| Formula | Symmetry | Theory | Result |
|---|---|---|---|
| rubidium lead tantalum oxide RbPb$_2$Ta$_3$O$_{10}$ | P4/mmm | r2SCAN+rVV10 | net magnetic moment μ 0.00 Bohr magnetons per atom |
| lithium thallium ruthenium oxide Li$_4$TlRuO$_6$ | C2 | r2SCAN meta-GGA | volumetric mass density 5.80 g/cm3; cohesive energy 4.23 eV/atom |
| magnesium platinum oxide MgPtO$_3$ | Fddd | r2SCAN+U | volumetric mass density 7.94 g/cm3 |
| FeZnOCl$_3$ | P2$_1$ | r2SCAN+U+rVV10 | net magnetic moment μ 0.00 Bohr magnetons per atom |
| calcium gold antimonide CaAuSb | P6$_3$/mmc | r2SCAN meta-GGA | volumetric mass density 7.74 g/cm3; formation energy ΔE$_{cp}$ relative to the most competing phases 7 meV atom⁻¹; electronic density of states at the Fermi level N(E$_F$) 0.04 per eV per atom |
| strontium lanthanum manganese oxide SrLaMnO$_4$ | I4mm | r2SCAN+U | volumetric mass density 6.07 g/cm3; formation energy ΔE$_{cp}$ relative to the most competing phases -4 meV atom⁻¹; electronic density of states at the Fermi level N(E$_F$) 0.15 per eV per atom |
| lanthanum iron boride La$_5$Fe$_2$B$_6$ | R$\bar{3}$m | r2SCAN meta-GGA | highest magnetic moment on any atom 1.93 μB; saturation magnetisation μ_0M_s 0.00 T; absolute spin polarisation at the Fermi level 0.0 %; energy gain of the FM state over the most stable alternative spin configuration -77 meV per magnetic atom |
| scandium zirconium nitride ScZrN$_2$ | P4/mmm | r2SCAN meta-GGA | G 180 GPa; E-modulus 432 GPa |